Simulation summary

compound & case & functional & remark & +4/+2 transition level above the VBM of bixbyite In₂O₃ [eV] \\
\hline
complex of one oxygen vacancy and 2 additional hydrogen atoms near the boundary between an amorphous Al₂O₃ film and bixbyite-phase In₂O₃(001) & depth into In₂O₃ (bixbyite) from interface 1: 2.4 Å & HISS & one site in one model; the passivant doesn't stay bonded at the defect; a nearby site is lower; a lower state of another sort isn't counted; its depth differs with its charge; the same calculation in HSE06 missed its lab check & 2.55 \\